First-principles data

With DFT-r2SCAN, we obtain for a neutral B vacancy (site 1 of 2) in InAl3B2P6 (space group P3m1) (36-atom cell) an average outward movement of the atoms coordinating the defect site of 0.333 Å and a displacement d_max of the most displaced host atom of 0.470 Å. With DFT-PBEsol, we obtain for Cd substituting for Mg (14-fold site) in Mg8YZn4 (space group I4/mmm) (1 in 32) an energy of substitution of -0.2 eV. With N12, we obtain for TaW2 (space group C2/m) (remark: doubtful: it includes the strain energy of another functional's geometry) a ΔHf of -0.1 eV per atom. With DFT-HSE06, we obtain for the Ba_i^0 defect in Ba2FeTaO6 (space group P4/mmm) (vs. pure elements, 30 atoms/cell) (remark: not the ground state; doubtful: it includes the strain energy of another functional's geometry) a formation enthalpy of 8.8 eV. With DFT-HSE06, we obtain for the Fe_i^0 defect in Ti3Fe (space group Cmcm) (in the iron-rich limit, using a cell of 24 atoms) (remark: doubtful: it includes the strain energy of another functional's geometry) a formation enthalpy of 1.9 eV. With PET-MAD-S 1.6 (machine-learned potential), we obtain for TiPtAuCu(100) surface (space group I-4m2) (film thickness 11.7 Å) a surface energy of 1.9 J/m^2. With DFT-r2SCAN, we obtain for P substituting for O (site 1 of 3) in Ag2BiO3 (space group Pnn2) (1 in 12) an energy of substitution of 2.4 eV. With DFT-PBEsol, we obtain for the (100) surface of BaZrN2 (space group P4/nmm) (8.3 Å film) a VBM depth below vacuum of 2.8 eV.